Simulation summary

| Formula | Space group | System | Theory | Remark | Substitution energy [eV] |
|---|---|---|---|---|---|
| orthorhombic Pt2CuAl | Pmmm | point defect Zn_{Cu}, 1-in-8 replacement | HSE06 | doubtful | -0.67 |
| NiCu6Al | P4/mmm | Pt substituting for Cu (next to 2 Al, 8 Cu and 2 Ni), 1 in 24 | HSE06 | doubtful: it includes the strain energy of another functional's geometry | -1.19 |
| rhombohedral Y3SnC | R-3m | point defect S_{C}, 1-in-7 replacement | SevenNet-0 (machine-learned potential) | - | -2.38 |
| Hf2PtSe3Te3 | - | S substituting for Se (site 2 of 3) in a sheet, 1 in 9 | r2SCAN+rVV10+SOC | doubtful: it includes the strain energy of another functional's geometry | -0.41 |
| Mo2GaC MAX phase | P63/mmc | point defect Mg_{Ga}, 1-in-8 replacement | PET-OMat-S (machine-learned potential) | - | 0.66 |
| 3R-InSe | - | point defect Cu_{Se} (site 1 of 2), 1-in-14 replacement | rVV10 | - | 2.77 |
| rhombohedral Mg3RuO6 | R-3 | point defect Mn_{Ru} (site 2 of 2), 1-in-4 replacement | PBEsol | - | -1.15 |
| orthorhombic Sr2AuGe3 | Fmmm | point defect Zn_{Au}, 1-in-4 replacement | HSE06 | - | 0.94 |
| ZrPd3Ge2 | Pmc21 | Ti substituting for Zr, 1 in 4 | SevenNet-0 (machine-learned potential) | - | 0.50 |
| rhombohedral ordered Sn0.25Ge0.75 | R-3m | point defect Si_{Sn}, 1-in-8 replacement | LAK | - | 0.15 |
| tetragonal YScCu2O2Se2 | P4mm | point defect La_{Y}, 1-in-4 replacement | r2SCAN | - | 0.18 |
| cubic K2HfPoO6 | Fm-3m | point defect Zr_{Hf}, 1-in-4 replacement | r2SCAN+SOC | - | 0.11 |
| tetragonal TiTaRu6 | P4/mmm | point defect Pd_{Ru} (next to 8 Ru and 4 Ti), 1-in-24 replacement | r2SCAN | - | -0.09 |
| triclinic In3Ga2AlAs6 | P1 | point defect P_{As} (site 1 of 3), 1-in-18 replacement | HSE06 | - | 0.01 |
| B20 NiSi | P213 | Cd substituting for Si, 1 in 16 | MACE-MPA-0 (machine-learned potential) | - | 1.31 |
| Cu2Sb-type MnAlGe | P4/nmm | point defect Ni_{Al}, 1-in-8 replacement | MACE-MPA-0 (machine-learned potential) | - | 0.60 |